W₂O₂Te₃Se₄Cl₈ (Cc) by r2SCAN+rVV10 -> net moment 0.00 μB per atom
NiCr₂GeO₆ (R3) by r2SCAN+U -> volume 9.7 Å³ per atom